With r²SCAN, we obtain for CrPm₆S₁₄Si₂ in P1 an electron density of states mass of 2.1 m_e, an effective density of conduction states at 300 K of 7.5e+19 per cm³, a distance to the next conduction band of its spin of 0.11 eV, a hole mass of 11 m_e, a hole density of states mass of 7.7 m_e and an effective density of valence states at 300 K of 5.4e+20 per cm³. With r²SCAN, we obtain for Hf₅MnRh₄ in P4/mmm an energy of formation of -0.74 eV/atom.